First-principles data

According to PW91, a (0001) film of Pb (about 15 Å thick, with Cd for the outermost Pb) has a work function of 4.12 eV.